Calculated properties

Task: estimate the rev-vdW-DF2 result for CH₃NC(CH₃)NC adsorbed on the Co (0001) facet.
Answer: minimum bond length from adsorbed-species carbon to surface cobalt 1.90 Å, minimum bond length from adsorbed-species nitrogen to surface cobalt 1.97 Å, r_max(C–N), adsorbate-internal bonds 1.47 Å and C-C bond length of the adsorbed species 1.50 Å

Task: estimate the rev-vdW-DF2 result for CH3NHC adsorbed on Co/Si-terminated CoSi2(110).
Answer: minimum bond length from adsorbed-species carbon to surface cobalt 1.84 Å, minimum bond length from adsorbed-species carbon to surface silicon 1.87 Å, r_max(C–N), adsorbate-internal bonds 1.46 Å, intramolecular N–H bond length of the adsorbed species 1.02 Å and intramolecular C–H bond length of the adsorbed species 1.10 Å